Simulation summary

Crystal & System & Method & Remark & Result \\
\hline
bare (100)-oriented silicon surface with asymmetric dimers in a primitive (2×2) pattern & surface Si atom (bonded to 3 Si, and to S of the adsorbate; 0.3 Å below the adsorbate-free surface's top heavy atom) beside reacted SOCl2 (split into OS (on Si) and 2 × Cl (on Si)), surface coverage 0.85 nm⁻² & PBEsol ΔSCF on r²SCAN+rVV10 geometries & its lab check passed, but had no case like this; other products may be lower & Si 2p3/2 XPS binding energy referred to the vacuum level of the surface before adsorption and calibrated to a single measured peak 104.70 eV; ΔBE(Si 2p3/2) vs. the substrate peak 0.36 eV \\
Mo(110), with half a layer of O in threefold hollows (2×1) & Si atom (in C3H9Si; bonded to 3 C, and to O of the surface) of reacted SiMe3(OEt) (split into C3H9Si (on O) and C2H5O (on Mo)), coverage 0.89 per nm² & r²SCAN ΔSCF on r²SCAN+rVV10 geometries & its lab check passed, but had no case like this; other products may be lower & Si 2p3/2 binding energy (referenced to the Fermi level, calibrated to one measured line) 101.11 eV \\
dried amorphous SiO2, with strained, exposed Si and 1.4 free OH per nm² & Si atom (in Cl5Si2; bonded to 3 Cl and Si) of reacted Si2Cl6 (split into Cl5Si2 (on O) and Cl (on Si)), coverage 0.69 per nm² & PBEsol ΔSCF on r²SCAN+rVV10 geometries & its lab check passed, but had no case like this; one small patch, and a learned potential made the glass; the surface is metastable, as it has a lower form; other products may be lower & Si 2p3/2 XPS binding energy referred to the vacuum level of the surface before adsorption and calibrated to a single measured peak 108.54 eV; ΔBE(Si 2p3/2) vs. the substrate peak -0.03 eV \\
clean (010) face of orthorhombic NiSi (Pnma, shortest axis b) & surface Si atom (bonded to 4 Ni and Si, and to W of the adsorbate; 0.1 Å above the adsorbate-free surface's top heavy atom) beside reacted WCl6 (split into Cl4W (on Ni and Si) and 2 × Cl (on Si)), surface coverage 0.89 nm⁻² & RPBE ΔSCF on r²SCAN+rVV10 geometries & its lab check passed, but had no case like this; the thin slab distorts; the surface is metastable, as it has a lower form; other products may be lower & Si 2p3/2 binding energy (referenced to the Fermi level, calibrated to one measured line) 99.17 eV; ΔBE(Si 2p3/2) vs. the substrate peak -0.51 eV \\